Within harmonic transition-state theory on r2SCAN+rVV10//rev-vdW-DF2, the RuCl2* + H* → RuCl* + HCl* step on the (110) surface of RuAl with mixed Al/Ru termination (remark: the same calculation in rev-vdW-DF2 missed its lab check on barriers; the barrier may be too low, as DFT didn't follow the whole path; the saddle is mainly another motion than the bond's breaking; the slab's lower magnetic state isn't used) is found to have a log10 of the forward reaction rate per site in s⁻¹ at unit coverages and 200 °C of -9.7, a log10 of the forward reaction rate per site in s⁻¹ at unit coverages and 300 °C of -5.4, a log10 of the forward reaction rate per site in s⁻¹ at unit coverages and 400 °C of -2.5 and a log10 of the backward rate constant in site⁻¹ s⁻¹ at 300 °C and unit coverages of 7.4.